Computed values

## RhLaNaH$_{5}$ [P4/nmm, tetragonal]
DFT (r2SCAN) results
hole effective mass in the ab plane: 1.0 m₀
hole mass parallel to the c-axis: 1.2 m₀

## Rb2KSbBr6 [P21/c]
r2SCAN+rVV10 results
K quadrupolar coupling constant C$_{Q}$ (absolute value): 0.868 MHz
position of the highest-frequency peak in the potassium NQR spectrum: 0.438 MHz
V$_{zz}$ at the Sb nucleus: 1.38 ×10²¹ V/m²
EFG asymmetry (Sb): 0.31
Sb quadrupolar coupling constant C$_{Q}$ (absolute value): 18.1 MHz
position of the highest-frequency peak in the antimony NQR spectrum: 5.32 MHz

## Li$_{2}$KBO$_{3}$ [Pnma, orthorhombic]
DFT (r2SCAN) results
E(VB) − E(VB−1): 0.00 eV

## Sc$_{2}$SrTe$_{4}$ [Cmcm, orthorhombic]
r2SCAN+rVV10 results
V$_{zz}$ at the Sr nucleus: 4.52 ×10²¹ V/m²
EFG asymmetry (Sr): 0.34
Sr quadrupolar coupling constant C$_{Q}$ (absolute value): 33.4 MHz
position of the highest-frequency peak in the strontium NQR spectrum: 5.51 MHz
V$_{zz}$ at the Sc nucleus: -2.19 ×10²¹ V/m²
EFG asymmetry (Sc): 0.21

## Au$_{3}$PtPd$_{4}$ [I4/mmm, tetragonal]
DFT (r2SCAN) results
G-modulus: 44.7 GPa
elastic modulus (E): 124 GPa
Poisson ratio: 0.39
mass per unit volume: 15.8 g/cm3
bulk modulus under hydrostatic loading: 181 GPa
universal elastic anisotropy index: 1.3

## ScRuIn5 [P4/mmm]
DFT (r2SCAN) results
V$_{zz}$ at the Sc nucleus: -0.81 ×10²¹ V/m²
EFG asymmetry (Sc): 0.00
Sc quadrupolar coupling constant C$_{Q}$ (absolute value): 4.30 MHz
position of the highest-frequency peak in the scandium NQR spectrum: 0.922 MHz
V$_{zz}$ at the Ru nucleus: 1.98 ×10²¹ V/m²
EFG asymmetry (Ru): 0.00

## LaGaTiO5 [C2/c]
DFT (r2SCAN) results
occupation n_5d per La atom: 1.1
occupied La 5d band centre relative to the VBM: -2.55 eV
occupation n_4f per La atom: 0.2
occupied La 4f band centre relative to the VBM: -1.60 eV
occupation n_4s per Ga atom: 0.5
occupied Ga 4s band centre relative to the VBM: -5.40 eV

## Ba3InIr2O9 [P63/mmc]
DFT (r2SCAN) results
occupation n_5p per Ba atom: 5.9
Ba 5p-band center vs. E$_{F}$ (occupied states): -11.88 eV
occupation n_5s per In atom: 0.4
In 5s-band center vs. E$_{F}$ (occupied states): -7.34 eV
occupation n_5p per In atom: 0.7
In 5p-band center vs. E$_{F}$ (occupied states): -5.09 eV